First-principles data

RbLiBeBr$_{4}$ (space group P2$_{1}$/m) by r2SCAN+rVV10 -> electron effective mass for density of states calculations 0.35 m₀, N$_{c}$ at 300 K 5.1e+18 cm⁻³, CB1–CB2 separation 0.97 eV, hole effective mass 1.4 m₀, density of states effective mass of holes 4.0 m₀, VB effective density of states at 300 K 2e+20 cm⁻³
Ni$_{6}$GeSe$_{2}$ (space group I4mm) by r2SCAN -> plasma energy ħω_p 2.33 eV, v$_{F}$,rms 2.60 ×10⁵ m/s, λ × ρ$_{0}$ 25.8 ×10⁻¹⁶ Ω m², ħω_p,min 0.95 eV, largest principal value of ω$_{p}$ 2.77 eV, resistivity–mean free path product along the best axis 18.5 ×10⁻¹⁶ Ω m²
Li$_{4}$PtTiO$_{6}$ (space group C2) by r2SCAN shifted to the HSE06 gap -> direct optical absorption onset E$_{onset}$ at 1 μm⁻¹ 4.17 eV, calculated absorption threshold measured from the band-gap energy 0.18 eV, direct optical absorption onset E$_{onset}$ at 10 μm⁻¹ 4.25 eV, α at 589 nm (direct transitions only) 0.00 per μm, ideal solar cell efficiency η (thickness L = 0.5 μm, direct absorption) 0.0 %
Eu$_{2}$NiH$_{6}$ (space group I4/mmm) by r2SCAN -> plasma energy ħω_p 2.94 eV, v$_{F}$,rms 2.51 ×10⁵ m/s, λ × ρ$_{0}$ 22.9 ×10⁻¹⁶ Ω m², ħω_p,min 1.40 eV, largest principal value of ω$_{p}$ 3.46 eV, resistivity–mean free path product along the best axis 17.9 ×10⁻¹⁶ Ω m²
PdP$_{2}$O$_{7}$ (space group P2$_{1}$/c) by HSE06 -> calculated electronic band gap 2.62 eV
Cu$_{2}$Au$_{3}$Zn$_{2}$ (space group C2/m) by r2SCAN -> density of states at the Fermi level with spin-orbit coupling 0.25 per eV per atom
SrMnInCl$_{5}$ (space group C2/c) by HSE06 -> calculated minimum direct band gap 4.61 eV
Ag$_{3}$F (space group Pmm2) by r2SCAN -> silver 4d density of states at the Fermi energy per eV per silver atom 0.037, fluorine 2p density of states at the Fermi energy per eV per fluorine atom 0.051